According to PET-MAD-S 1.6+D3(BJ) (machine-learned potential), monoclinic AgCdKS2 in P2/c has a volume per atom of 25.5 A^3/atom.